Calculated properties

- Al5N2P3 (R3m), -2.4% uniaxial strain parallel to [11-20]: BEEF-vdW volume 16.2 Å³ per atom